C16H13ClFN3O2S (P-1); r2SCAN+rVV10; Bader volume averaged over F sites 16.6 Å³
F9 K5 Pa1 (Cmc2$_1$); r2SCAN meta-GGA; Bader volume averaged over K sites 19.0 Å³; Bader volume averaged over Pa sites 16.1 Å³; Bader volume averaged over F sites 16.1 Å³
Sr5CaSb4 (C2/m); r2SCAN+rVV10; Bader volume averaged over Sr sites 23.0 Å³; Bader volume averaged over Ca sites 17.9 Å³; Bader volume averaged over Sb sites 61.3 Å³
Fr1 Hg1 La1 Te3 (Cmcm); r2SCAN+rVV10; Bader volume averaged over Fr sites 44.2 Å³; Bader volume averaged over Hg sites 27.7 Å³; Bader volume averaged over La sites 23.3 Å³; Bader volume averaged over Te sites 47.9 Å³
Hf1 Zn3 (R$\bar{3}$m); r2SCAN meta-GGA; Bader volume averaged over Hf sites 14.9 Å³; Bader volume averaged over Zn sites 16.0 Å³
Ba4 Fe3 O12 Y1 (P$\bar{1}$); r2SCAN+U; Bader volume averaged over Ba sites 22.9 Å³; Bader volume averaged over Y sites 11.7 Å³; Bader volume averaged over Fe sites 6.7 Å³; Bader volume averaged over O sites 13.4 Å³
Ba3 Cu1 (P4/mmm); r2SCAN meta-GGA; Bader volume averaged over Ba sites 48.7 Å³; Bader volume averaged over Cu sites 39.2 Å³
Co1 Cu2 O2 S2 Sr2 (I4/mmm); r2SCAN meta-GGA; Bader volume averaged over Sr sites 16.6 Å³; Bader volume averaged over Cu sites 12.8 Å³; Bader volume averaged over Co sites 10.6 Å³; Bader volume averaged over O sites 12.6 Å³; Bader volume averaged over S sites 23.3 Å³
Cl6 Na2 Ta1 (P2$_1$/c); r2SCAN+rVV10; Bader volume averaged over Na sites 9.4 Å³; Bader volume averaged over Ta sites 12.2 Å³; Bader volume averaged over Cl sites 30.2 Å³
In2 O6 Rb3 Tl1 (C2/m); r2SCAN meta-GGA; Bader volume averaged over Rb sites 21.6 Å³; Bader volume averaged over Tl sites 16.5 Å³; Bader volume averaged over In sites 12.5 Å³; Bader volume averaged over O sites 14.2 Å³
C17H11N5O2 (P-1); r2SCAN+rVV10; Bader volume averaged over C sites 9.9 Å³; Bader volume averaged over H sites 6.1 Å³; Bader volume averaged over O sites 16.6 Å³; Bader volume averaged over N sites 12.4 Å³
Ag2 Cr1 F8 Sr1 (P2/m); r2SCAN+U; Bader volume averaged over Ag sites 17.5 Å³; Bader volume averaged over Sr sites 16.9 Å³; Bader volume averaged over Cr sites 7.5 Å³; Bader volume averaged over F sites 13.6 Å³
Al1 La2 Zn2 (C2/m); r2SCAN meta-GGA; Bader volume averaged over La sites 26.4 Å³; Bader volume averaged over Zn sites 25.1 Å³; Bader volume averaged over Al sites 21.1 Å³
Ag1 In5 Te8 (P$\bar{4}$2m); r2SCAN+rVV10; Bader volume averaged over Ag sites 25.3 Å³; Bader volume averaged over In sites 24.7 Å³; Bader volume averaged over Te sites 42.5 Å³
LaMg5Ni2 (Immm); r2SCAN meta-GGA; Bader volume averaged over La sites 25.8 Å³; Bader volume averaged over Mg sites 10.7 Å³; Bader volume averaged over Ni sites 43.1 Å³
K1 O6 Os1 Y2 (P2$_1$/c); r2SCAN meta-GGA; Bader volume averaged over K sites 16.5 Å³; Bader volume averaged over Y sites 13.4 Å³; Bader volume averaged over Os sites 10.9 Å³; Bader volume averaged over O sites 14.2 Å³
Ga1 Mg4 Sr5 (P4/mmm); r2SCAN meta-GGA; Bader volume averaged over Sr sites 24.6 Å³; Bader volume averaged over Mg sites 46.1 Å³; Bader volume averaged over Ga sites 43.4 Å³
Ga1 Mg2 Ti1 (P4/mmm); r2SCAN meta-GGA; Bader volume averaged over Mg sites 6.7 Å³; Bader volume averaged over Ti sites 21.1 Å³; Bader volume averaged over Ga sites 33.8 Å³
Ca2 Ge3 Ir4 Ta1 (P$\bar{4}$m2); r2SCAN meta-GGA; Bader volume averaged over Ca sites 13.0 Å³; Bader volume averaged over Ta sites 15.2 Å³; Bader volume averaged over Ir sites 23.8 Å³; Bader volume averaged over Ge sites 15.8 Å³
Cs2MgZnP2 (Ibam); r2SCAN+rVV10; Bader volume averaged over Cs sites 35.9 Å³; Bader volume averaged over Mg sites 6.5 Å³; Bader volume averaged over Zn sites 14.7 Å³; Bader volume averaged over P sites 34.7 Å³
Cu2 Hg1 O4 (I4$_1$/a); r2SCAN meta-GGA; Bader volume averaged over Cu sites 8.9 Å³; Bader volume averaged over Hg sites 16.6 Å³; Bader volume averaged over O sites 10.8 Å³
Rh8Ir (I4/mmm); r2SCAN meta-GGA; Bader volume averaged over Rh sites 13.6 Å³; Bader volume averaged over Ir sites 15.1 Å³
O15 P4 Si1 Y2 (P2$_1$2$_1$2); r2SCAN meta-GGA; Bader volume averaged over Y sites 12.3 Å³; Bader volume averaged over Si sites 2.8 Å³; Bader volume averaged over P sites 2.8 Å³; Bader volume averaged over O sites 17.4 Å³
Br4 I2 K2 Mn1 (C2/m); r2SCAN+U+rVV10; Bader volume averaged over K sites 22.5 Å³; Bader volume averaged over Mn sites 10.6 Å³; Bader volume averaged over I sites 44.4 Å³; Bader volume averaged over Br sites 36.2 Å³
Ga1 I1 Y1 (P$\bar{3}$m1); r2SCAN+rVV10; Bader volume averaged over Y sites 16.6 Å³; Bader volume averaged over Ga sites 23.9 Å³; Bader volume averaged over I sites 45.3 Å³
Au3 Mn1 (P6$_3$/mmc); r2SCAN meta-GGA; Bader volume averaged over Mn sites 11.1 Å³; Bader volume averaged over Au sites 19.0 Å³
Cr1 Pt2 Zn1 (I4/mmm); r2SCAN meta-GGA; Bader volume averaged over Cr sites 9.8 Å³; Bader volume averaged over Pt sites 18.5 Å³; Bader volume averaged over Zn sites 10.5 Å³
Y2PdSi2 (C2/m); r2SCAN meta-GGA; Bader volume averaged over Y sites 16.1 Å³; Bader volume averaged over Pd sites 21.8 Å³; Bader volume averaged over Si sites 23.0 Å³
Ba2 Ga4 Mg1 Pt3 (P$\bar{4}$m2); r2SCAN meta-GGA; Bader volume averaged over Ba sites 24.9 Å³; Bader volume averaged over Mg sites 7.4 Å³; Bader volume averaged over Pt sites 28.2 Å³; Bader volume averaged over Ga sites 19.1 Å³
Ag3 Sr2 Zn5 (Ibam); r2SCAN meta-GGA; Bader volume averaged over Sr sites 19.8 Å³; Bader volume averaged over Ag sites 25.0 Å³; Bader volume averaged over Zn sites 19.6 Å³
Gd1 Ir1 K2 O6 (Fm$\bar{3}$m); r2SCAN meta-GGA; Bader volume averaged over K sites 17.4 Å³; Bader volume averaged over Gd sites 14.2 Å³; Bader volume averaged over Ir sites 9.9 Å³; Bader volume averaged over O sites 14.0 Å³
Cl6 K2 Mn1 Sr1 (P2$_1$/c); r2SCAN+U+rVV10; Bader volume averaged over K sites 21.3 Å³; Bader volume averaged over Sr sites 18.3 Å³; Bader volume averaged over Mn sites 11.3 Å³; Bader volume averaged over Cl sites 33.7 Å³